First-principles data

Within AM05, Ge2 Lu1 Ru4 Si2 Y1 (Amm2, No. 38) is found to have a calculated energy band gap of 0.00 eV.
Within vdW-DF-C09, C2 Ca3 Se1 Si1 (Cmmm, No. 65) is found to have a calculated energy band gap of 0.70 eV.
Ag3 Ba1 Sn1 (Fmm2, No. 42) was studied in HSEsol, where its calculated energy band gap equals 0.00 eV.
Experiment gives unstrained VRu (CsCl type, Pm-3m) a band gap of 0 eV (a metal, no gap). Within HSE06, B2 VRu (Pm-3m, No. 221) ((111) biaxial strain, ε = -3%) is found to have a calculated energy band gap of 0.00 eV.
dihafnium nitride (I4_1/amd, No. 141) was studied in HSE06, where its calculated energy band gap equals 0.00 eV.
Within r²SCAN+rVV10, Lu2ScCo3C6 (C2) is found to have a calculated energy band gap of 0.00 eV.
Within r²SCAN, Nb2S5 (Fdd2) (remark: doubtful: this method may have relaxed the cell to another structure than the given one) is found to have a calculated energy band gap of 1.92 eV.
Au1 Pd1 Ti6 (Pm-3, No. 200) was studied in SCAN+rVV10, where its calculated energy band gap equals 0.00 eV.
Bi1 O5 V1 (C2/c, No. 15) (in the unit cell of VSbO5) was studied in HISS, where its calculated energy band gap equals 3.51 eV.
Within HSE06, CaTi2Pt2 (I4/mmm) is found to have a calculated energy band gap of 0.00 eV.
Pd1 Pt6 Ti1 (P4/mmm, No. 123) ((001) biaxial strain, ε = -1%) was studied in r²SCAN, where its calculated energy band gap equals 0.00 eV.
Within LDA, Cd2 Mg1 S3 (P3m1, No. 156) (-3% equibiaxial strain in (0001), other strain components zero) is found to have a calculated energy band gap of 1.67 eV.
2H-AuAlO2 (P63/mmc) was studied in HSE06, where its calculated energy band gap equals 1.81 eV.
AlInSi2O7 (C2) was studied in PBE0, where its calculated energy band gap equals 6.18 eV.
Within LAK, Na2 Rb1 S6 Sc3 (Cm, No. 8) is found to have a calculated energy band gap of 2.46 eV.
Within HSEsol, YNi2Al (P63/mmc) (on the lattice of ScNi2Al) is found to have a calculated energy band gap of 0.00 eV.